First-principles data

trigonal Cd2Mg4Ba3As6 (P31m) by HSE06 → calculated band gap E_g 1.60 eV
cubic Rb2GeCl6 (Fm-3m) by HSE06 → calculated band gap E_g 3.26 eV